DFT results

formula  system  method  remark  Arrhenius activation energy of the reaction from the adsorbed state at 250 °C [eV]  log10 of the forward rate constant from the adsorbed state (s⁻¹) at 250 °C  log10 of the forward rate per site in s⁻¹ at 250 °C, ignoring the reverse reaction
pristine (100) surface of TiN  reaction Ru(tmm)(CO)3 → Ru(tmm)(CO)2* + CO* (Ru(tmm)(CO)3 = tricarbonyl(trimethylenemethane)ruthenium) at a full inhibitor layer of iodoethane (bound by EtI → C2H5* + I*; 1.7 per nm²), lateral cell area 1.78 nm², under 10 Pa of gas  transition-state theory on optB88-vdW//r²SCAN+rVV10  not checked against measurements; an unconfirmed saddle; its electronic state is in doubt; with estimated vibrations  1.12  2.3  0.3